| formula | case | functional | remark | result |
|---|---|---|---|---|
| reaction Zn(C2H5)2* → Zn(C2H5)* + C2H5* on Ir(111) precovered with 1.9 hfac per nm² | 1.61 nm² cell, hfac: hexafluoroacetylacetonate | harmonic transition-state theory on r2SCAN+rVV10//rev-vdW-DF2 | the same calculation in rev-vdW-DF2 missed its lab check on clean surfaces' barriers; may be too fast, as any rise to the separated fragments isn't counted; further bonds break past the saddle | log10 of the forward rate constant in s⁻¹ (200 °C) 11.8; log10 of the forward rate constant in s⁻¹ (300 °C) 11.9; log10 of the forward rate constant in s⁻¹ (400 °C) 11.9; log10 of the reaction probability per collision from the gas (300 °C, if the layer doesn't block it) 0.0 |
| reaction Rh(C2H4)2(acac)* + O* → Rh(CH3C(O)CHC(CH2)O)(C2H4)2* + OH* on Rh(100) | acac: acetylacetonate | harmonic transition-state theory on rev-vdW-DF2 | this method missed its lab check on barriers | log10 of the forward rate constant in s⁻¹ (200 °C, per site at unit coverages) 3.6; log10 of the forward rate constant in s⁻¹ (300 °C, per site at unit coverages) 5.1; log10 of the forward rate constant in s⁻¹ (400 °C, per site at unit coverages) 6.2; log10 of the backward rate constant in s⁻¹ (300 °C, per site at unit coverages) -0.6 |